First-principles data

[OFR2] Ga2AlInAs2Sb2 in C2/m (remark: doubtful: it includes the strain energy of another functional's geometry): E_mix (ref. GaAlAsSb and GaInAsSb, both P2/m) = -2.573 meV/atom